DFT results

Task: estimate the DFT-r2SCAN result for an O atom (of a hydroxyl; neighbours Zn at 1.91 Å (which has 3 O), In at 2.11 Å (6 O), Zn at 2.40 Å (5 O); H at 0.998 Å; 1.0 Å from the defect) at interstitial H (charge -1; as a hydroxyl; nearest metals Zn at 2.2 Å, Zn at 2.4 Å, In at 2.8 Å, Ga at 2.9 Å and Zn at 3.1 Å) in amorphous form of InGaZnO$_4$ (remark: such values missed their lab check; a learned potential made the glass; metals trap two of the electrons, and in HSE06 such forms are almost never as stable as charge +1; includes a lasting rearrangement of the glass; the sign means little, as η is near 1).
Answer: quadrupole coupling C_Q of ¹⁷O -4.85 MHz and field-gradient asymmetry η 0.95

Task: estimate the HSE06 on r²SCAN geometries result for an O atom (bonded to 2 Ga and 1 Zn; to 2 Ga and 2 Zn without the defect; 3.21 Å from the defect) at an O vacancy (charge +2; the missing O was bonded to 1 In, 2 Ga and 1 Zn; nearest metals Ga at 1.9 Å, Ga at 2.2 Å, Zn at 2.3 Å, In at 2.7 Å and Ga at 3.0 Å) in amorphous In-Ga-Zn oxide (In:Ga:Zn = 2:3:1) (remark: such values missed their lab check; a learned potential made the glass).
Answer: quadrupole coupling C_Q of ¹⁷O 6.25 MHz

Q: What does r²SCAN with semicore states give for an O atom (bonded to 3 In and 1 Zn at 1.94 to 2.28 Å) in amorphous multicomponent oxide with In, Ga and Zn cations in a mole ratio of 4:2:3 (melt-quench model no. 4, without defects) (remark: such values missed their lab check; a learned potential made the glass)?
A: The quadrupole coupling C_Q of ¹⁷O is 1.75 MHz.

Q: What does LAK on r²SCAN geometries give for an O atom (bonded to 3 In and 1 Zn; 2.94 Å from the defect) at interstitial H (charge -1; as H on metal; nearest metals Zn at 1.6 Å, Zn at 1.7 Å, In at 2.6 Å, In at 2.7 Å and In at 3.5 Å) in amorphous multicomponent oxide with In, Ga and Zn cations in a mole ratio of 3:1:1 (remark: such values missed their lab check; a learned potential made the glass; usually not the lowest form at this charge; includes a lasting rearrangement of the glass)?
A: The quadrupole coupling C_Q of ¹⁷O is 2.26 MHz.

Q: What does HSE06 on r²SCAN geometries give for an O atom (bonded to 2 Ga and 1 Zn; 2.78 Å from the defect) at an O vacancy (charge 0; the missing O was bonded to 2 Ga and 1 Zn; nearest metals Ga at 1.5 Å, Ga at 1.7 Å, Zn at 2.2 Å, Ga at 3.2 Å and Ga at 3.3 Å) in amorphous Ga-Zn-O with Ga:Zn = 2:1 (remark: such values missed their lab check; a learned potential made the glass)?
A: The quadrupole coupling C_Q of ¹⁷O is 4.00 MHz.

Task: estimate the DFT-r2SCAN result for an O atom (neighbours Zn at 1.98 Å (which has 4 O), Zn at 1.99 Å (4 O), In at 2.19 Å (5 O), In at 2.40 Å (6 O); 2.53 Å from the defect) at interstitial H (charge -1; as H on metal; nearest metals In at 1.8 Å, In at 2.0 Å, Zn at 3.0 Å, Zn at 3.0 Å and Zn at 3.2 Å) in amorphous multicomponent oxide with In, Ga and Zn cations in a mole ratio of 1:1:4 (remark: such values missed their lab check; a learned potential made the glass; usually not the lowest form at this charge; includes a lasting rearrangement of the glass; the sign means little, as η is near 1).
Answer: quadrupole coupling C_Q of ¹⁷O 2.69 MHz and field-gradient asymmetry η 0.82

Task: estimate the LAK on r²SCAN geometries result for an O atom (bonded to 2 In and 2 Ga; 2.63 Å from the defect) at interstitial H (charge -1; as a hydroxyl; nearest metals In at 2.6 Å, In at 2.6 Å, In at 2.7 Å, Ga at 2.8 Å and Ga at 2.9 Å) in amorphous In-Ga-O with In:Ga = 3:1 (remark: such values missed their lab check; a learned potential made the glass; it may ionize in a larger cell; metals trap two of the electrons, and in HSE06 such forms are almost never as stable as charge +1).
Answer: quadrupole coupling C_Q of ¹⁷O -2.66 MHz

Q: What does HSE06 on r²SCAN geometries give for an O atom (of a hydroxyl; neighbours Ga at 1.87 Å (which has 4 O), Ga at 2.05 Å (5 O); H at 0.997 Å; 1.0 Å from the defect) at interstitial H (charge +1; as a hydroxyl; nearest metals Ga at 2.2 Å, Ga at 2.5 Å, Ga at 2.7 Å, In at 2.8 Å and Ga at 3.3 Å) in amorphous multicomponent oxide with In, Ga and Zn cations in a mole ratio of 2:2:1 (remark: such values missed their lab check; a learned potential made the glass; the sign means little, as η is near 1)?
A: The quadrupole coupling C_Q of ¹⁷O is 4.94 MHz and the field-gradient asymmetry η is 0.84.

Task: estimate the LAK on r²SCAN geometries result for an O atom (bonded to 2 In and 1 Ga; to 3 In without the defect; 2.41 Å from the defect) at an O vacancy holding two H (charge 0; as two H on metals; the missing O was bonded to 4 In; nearest metals In at 2.1 Å, In at 2.2 Å, In at 2.6 Å, In at 2.6 Å and In at 3.5 Å) in amorphous In-Ga oxide (In:Ga = 2:1) (remark: such values missed their lab check; a learned potential made the glass).
Answer: quadrupole coupling C_Q of ¹⁷O 6.18 MHz

Task: estimate the HSE06 on r²SCAN geometries result for an O atom (bonded to 4 Zn; 2.65 Å from the defect) at an O vacancy holding one H (charge -1; as H on metal; the missing O was bonded to 1 In and 3 Zn; nearest metals Zn at 1.5 Å, Zn at 1.7 Å, Zn at 1.8 Å, Zn at 2.6 Å and Zn at 2.9 Å) in amorphous In-Zn-O with In:Zn = 1:3 (remark: such values missed their lab check; a learned potential made the glass; metals trap two of the electrons, and in HSE06 such forms are almost never as stable as charge +1).
Answer: quadrupole coupling C_Q of ¹⁷O 4.15 MHz

Q: What does r²SCAN with semicore states give for an O atom (bonded to 3 In at 2.03 to 2.13 Å) in amorphous In-Zn-O with In:Zn = 2:1 (melt-quench model no. 1, without defects) (remark: such values missed their lab check; a learned potential made the glass)?
A: The quadrupole coupling C_Q of ¹⁷O is 3.75 MHz.

Task: estimate the LAK on r²SCAN geometries result for an O atom (bonded to 2 In and 2 Zn; 3.13 Å from the defect) at an O vacancy holding one H (charge -1; as H on metal; the missing O was bonded to 1 Ga and 2 Zn; nearest metals Zn at 2.0 Å, Zn at 2.0 Å, Ga at 2.1 Å, In at 2.6 Å and Ga at 3.3 Å) in amorphous multicomponent oxide with In, Ga and Zn cations in a mole ratio of 5:1:3 (remark: such values missed their lab check; a learned potential made the glass; metals trap two of the electrons, and in HSE06 such forms are almost never as stable as charge +1; the sign means little, as η is near 1).
Answer: quadrupole coupling C_Q of ¹⁷O -3.49 MHz

Q: What does LAK on r²SCAN geometries give for an O atom (bonded to 2 Ga and 1 Zn; to 3 Ga and 1 Zn without the defect; 2.46 Å from the defect) at an O vacancy holding one H (charge -1; as H on metal; the missing O was bonded to 2 Ga and 1 Zn; nearest metals Ga at 1.8 Å, Zn at 2.0 Å, Ga at 2.4 Å, Zn at 2.5 Å and Zn at 3.1 Å) in amorphous In-Ga-Zn oxide (In:Ga:Zn = 1:3:6) (remark: such values missed their lab check; a learned potential made the glass; it may ionize in a larger cell; metals trap two of the electrons, and in HSE06 such forms are almost never as stable as charge +1; the sign means little, as η is near 1)?
A: The quadrupole coupling C_Q of ¹⁷O is -2.72 MHz.

Q: What does LAK on r²SCAN geometries give for an O atom (bonded to 2 In and 2 Zn; 3.01 Å from the defect) at interstitial H (charge -1; as H on metal; nearest metals Zn at 1.7 Å, In at 1.9 Å, Ga at 2.4 Å, Zn at 3.2 Å and In at 3.3 Å) in amorphous multicomponent oxide with In, Ga and Zn cations in a mole ratio of 3:1:2 (remark: such values missed their lab check; a learned potential made the glass; usually not the lowest form at this charge)?
A: The quadrupole coupling C_Q of ¹⁷O is -2.38 MHz.

Task: estimate the HSE06 on r²SCAN geometries result for an O atom (bonded to 3 Ga; 2.42 Å from the defect) at an O vacancy (charge 0; the missing O was bonded to 3 Ga; nearest metals Ga at 1.4 Å, Ga at 1.6 Å, Ga at 2.1 Å, Ga at 3.0 Å and Ga at 3.4 Å) in amorphous form of Ga$_2$O$_3$ (remark: such values missed their lab check; a learned potential made the glass).
Answer: quadrupole coupling C_Q of ¹⁷O 5.68 MHz

Task: estimate the DFT-r2SCAN result for an O atom (bonded to 3 In and 1 Zn at 2.04 to 2.34 Å) in amorphous In-Zn-O with In:Zn = 1:1 (melt-quench model no. 1, without defects) (remark: such values missed their lab check; a learned potential made the glass).
Answer: quadrupole coupling C_Q of ¹⁷O 3.95 MHz and field-gradient asymmetry η 0.47

Task: estimate the LAK on r²SCAN geometries result for an O atom (bonded to 4 In; 2.80 Å from the defect) at an O vacancy holding two H (charge 0; as two H on metals; the missing O was bonded to 2 In and 1 Ga; nearest metals Ga at 1.9 Å, In at 2.1 Å, In at 2.2 Å, Ga at 3.6 Å and In at 3.7 Å) in amorphous In-Ga oxide (In:Ga = 1:1) (remark: such values missed their lab check; a learned potential made the glass).
Answer: quadrupole coupling C_Q of ¹⁷O -3.19 MHz

Q: What does HSE06 on r²SCAN geometries give for an O atom (bonded to 4 In at 2.02 to 2.36 Å) in amorphous form of In$_2$O$_3$ (melt-quench model no. 4, without defects) (remark: such values missed their lab check; a learned potential made the glass)?
A: The quadrupole coupling C_Q of ¹⁷O is 1.98 MHz.